Simulation summary

tetragonal MgCdZn2Te4 in I-4 was studied in HSE06 (remark: doubtful: it includes the strain energy of another functional's geometry), where its energy relative to the composition-weighted average of MgZnTe2 and CdZnTe2 in their I-42d forms equals 0.105 meV per atom.